Computed values

With ωB97M-V//ωB97X-D3(BJ), we obtain for the gas-phase dissociative ionization e⁻ + IrCp(C2Me2) → Ir(C2Me2) + Cp⁺ + 2 e⁻ (C2Me2: 2-butyne) (remark: not checked against measurements) a thermodynamic energy threshold E_thr at 0 K of 13.25 eV. Calculations on the gas-phase dissociative electron attachment e⁻ + GeMe3(CH2Ph) → GeMe2(CH2Ph)⁻ + CH3 with r2SCAN-D4//ωB97X-D3(BJ) (remark: not checked against measurements) yield a thermodynamic energy threshold E_thr at 0 K of 1.64 eV. Calculations on the gas-phase dissociative electron attachment e⁻ + InMe2(vinyl) → InMe2⁻ + C2H3 with r2SCAN-D4//ωB97X-D3(BJ) (remark: not checked against measurements) yield a thermodynamic energy threshold E_thr at 0 K of 1.60 eV. Calculations on GeHF₂⁺ formation from gas-phase GeHF₃ (e⁻ + GeHF₃ → GeHF₂⁺ + F + 2e⁻) with CCSD(T)//ωB97X-D3(BJ) (remark: not checked against measurements) yield a thermodynamic energy threshold E_thr at 0 K of 14.51 eV.